First-principles data

Ta(CH3CH(CH2)CH3)F4* + H* → TaF4* + CH3CH(CH3)CH3* on the Al-terminated Al3Ta(110) surface
functional: RPBE//rev-vdW-DF2
remark: a lower minimum lies just before the saddle
activation barrier with respect to the separately adsorbed reactants: 0.13 eV

wurtzite GaN with Ca on 16.7% of the cation sites and Sn on 16.7% of the cation sites, stress-free, one quasi-random Ga32Ca8Sn8N48 cell
functional: r2SCAN
remark: not checked against measurements
ε_11^S (static, ⊥ c): 11.15
static dielectric constant along c at fixed strain: 12.76